Calculations on Au2In [Cmc21] with GGA-PBEsol yield a near-Fermi-level density of states (DOS, window half-width ≈ 0.4 eV) of 0.298 states/eV per atom. Calculations on RuNi4Al5 [P4/mmm] with HSE yield a near-Fermi-level density of states (DOS, window half-width ≈ 0.4 eV) of 0.296 states/eV per atom.